Calculated properties

Within r2SCAN meta-GGA, KFeMo2O8(10-10) surface (#164) (9.8-Å-thick slab) is found to have a surface energy γ of 1.81 J/m². A neutral Ta-on-vanadium antisite in TaNb2VN4 (#187) (supercell size: 32 atoms) was studied in DFT (PBEsol), where its DOS within ~0.4 eV of E_F equals 0.162 states/eV per atom. Sc substituting for Ba in Ba2LaTaO6 (R-3) (1 in 8) was studied in DSH, where its calculated maximum gap around the Fermi energy equals 4.117 eV, its calculated energy gap between occupied and unoccupied states equals 2.040 eV, its total spin magnetic moment of the cell equals 1 Bohr magnetons and its maximum atom-resolved spin moment equals 0.342 Bohr magnetons. Within SCAN+rVV10, substitutional Pd on the Si site in xifengite (Fe5Si3) (x_Pd = 8.33%) is found to have a DOS within ~0.4 eV of E_F of 0.640 states/eV per atom, an electron spin polarization in an energy window around E_F of -55.93 %, a total spin magnetic moment of the cell of 39.24 Bohr magnetons and a maximum atom-resolved spin moment of 2.693 Bohr magnetons. Within r2SCAN meta-GGA, Cs4CrSeS3 (Cm) is found to have a cell volume per atom of 38.0 Å^3/atom. Ce2SO3 (#224) was studied in SevenNet-0 (machine-learned potential), where its largest normal-mode wavenumber at the simulation cell's Brillouin-zone center equals 403.0 1/cm. Within PBEsol+DMFT, Co substituting for Cr in ScMoCr4 (F-43m) (25% Co) is found to have a highest long-lived on-site d-electron moment in the paramagnetic (PM) phase of 0.323 Bohr magnetons and a largest instantaneous d-electron local moment of 2.011 Bohr magnetons. Within PET-OMat-S (machine-learned potential), substitutional W on the Fe site (site 4 of 5) in Fe7Pt3Ni2 (#10) (substitution level 1/14) is found to have a substitution energy E_sub of 0.19 eV. Within DD-r2SCANH, a neutral Li vacancy defect (site 2 of 2) in NaLi2InF6 (#146) (supercell size: 40 atoms) is found to have a calculated energy gap between occupied and unoccupied states of 0.000 eV, a total spin magnetic moment of the cell of 1 Bohr magnetons and a maximum atom-resolved spin moment of 0.164 Bohr magnetons. Within r2SCAN meta-GGA, Nb5S2(110) surface (#139) (9.5-Å-thick slab) is found to have an average nearest-neighbor distance of 2.553 Å, a vertical distance between the film's topmost and bottommost nuclei of 7.649 Å and a shortest interatomic contact of 2.454 Å. Sc4PdAg3(110) surface (#123) (7.1-Å-thick slab) was studied in HSE03, where its DOS within ~0.2 eV of E_F equals 0.819 states/eV per atom. Within PET-MAD-S 1.6 (machine-learned potential), a neutral Cd vacancy defect (next to 2 S and 2 Se) in Cd4SSe3 (#25) (pure-element reservoirs, 32-atom supercell) is found to have a formation energy E_f of 3.65 eV. A neutral Sr vacancy defect (next to 4 Pd, 6 Sr and 3 Zn) in Sr4PdZn3 (#25) (supercell size: 32 atoms) was studied in r2SCAN meta-GGA, where its DOS within ~0.4 eV of E_F equals 0.643 states/eV per atom. RhCo5Ni2(100) surface (#59) (4.0-Å-thick slab) was studied in HSE06 hybrid DFT (remark: doubtful: it includes the strain energy of another functional's geometry), where its surface energy γ equals 1.68 J/m². Within DFT (PBEsol), a neutral S vacancy (3-fold site) in a sheet of Sb2S3 (30-atom cell) is found to have a conduction band minimum below the vacuum level of 4.23 eV. Within DD-RSH-CAM, Ga substituting for Zn in BaZnP2O7 (P-1) (1 in 4) is found to have a calculated maximum gap around the Fermi energy of 4.266 eV, a calculated energy gap between occupied and unoccupied states of 3.801 eV, a total spin magnetic moment of the cell of 1 Bohr magnetons and a maximum atom-resolved spin moment of 0.263 Bohr magnetons. Hf5Ni (#10) was studied in r2SCAN meta-GGA, where its DOS within ~0.4 eV of E_F equals 1.052 states/eV per atom. The (100) surface of HgZnTe2 (Pmn21) (6.6 Å film) was studied in DFT-LDA, where its VBM depth below vacuum equals 5.26 eV. A neutral Si vacancy (site 2 of 5) in SnSi5CGe5 (Pmm2) (48-atom cell, from the pure elements) was studied in HSE06 hybrid DFT (remark: doubtful: it includes the strain energy of another functional's geometry), where its formation energy E_f equals 2.86 eV. YAlN2 (#33) was studied in PET-OMat-S (machine-learned potential) (remark: without LO-TO splitting), where its highest-frequency Γ mode without LO–TO splitting equals 721 1/cm. Within r2SCAN meta-GGA, the (11-20) surface of Sr2PtAl (R3m) (4.3 Å film) is found to have a workfunction of 2.57 eV. Within r2SCAN meta-GGA, a neutral Al vacancy defect in Sc2IrAl (#225) (supercell size: 32 atoms) is found to have an average displacement of first-nearest-neighbor atoms away from the defect site of -0.118 Å and a maximum displacement of a host atom from its unrelaxed position of 0.118 Å. V8Mo(100) surface (#139) (13.4-Å-thick slab) was studied in HSE06 hybrid DFT (remark: doubtful: it includes the strain energy of another functional's geometry), where its surface energy γ equals 2.64 J/m². Cd substituting for Mg in MgYPd (P-62m) (1 in 9) was studied in HSE06 hybrid DFT, where its DOS within ~0.4 eV of E_F equals 0.623 states/eV per atom.